Calculated properties

| compound | space group | system | functional | result |
|---|---|---|---|---|
| AuSbS₂ | Pnma | - | r2SCAN+D3(BJ) | median optical transition energy 3.354 eV |
| CoAl₅ intermetallic | P-3m1 | - | MS-PBEl | net magnetic moment μ 0.1 μB/atom |
| tungsten chromium platinum carbide WCr₂PtC | P4/mmm | lattice fixed to that of WCr₂PtN | r²SCAN | net magnetic moment μ 0.0 μB/atom |
| MnZr3O8 | R-3m | on the lattice of MnRh3O8 | HSE06 | strong optical absorption onset E_onset at 10 μm⁻¹ 4.585 eV; reflectance at 589 nm 15.11 %; real part of the complex refractive index at 589 nm 2.272; extinction coefficient k at 589 nm 0.000; real part of the complex refractive index at 193 nm 2.732; extinction coefficient k at 193 nm 0.939 |